Simulation summary

As on the Ge site in ordered GeSe0.75S0.25 (P-1) (ordered alloy, host site 2i (neighbors: 1 × S, 2 × Se, ⟨d⟩ = 2.53 Å)) was studied in DFT-HSE06, where its distance from the As atom to its nearest neighbour, S (charge +1) equals 2.29 Å, its displacement of the As atom from the lattice site (charge +1) equals 0.24 Å, its distance from the As atom to its nearest neighbour, Se (charge -1) equals 2.43 Å and its displacement of the As atom from the lattice site (charge -1) equals 0.93 Å.